First-principles data

We ran HSE on a sheet of ZrTeS₄ and found that its electron affinity χ is 4.67 eV. We ran HSE on Cd substituting for Zn in a sheet of zinc molybdenum oxide (ZnMoO₄) (1 in 6) (remark: doubtful) and found that its electron affinity χ is 4.19 eV.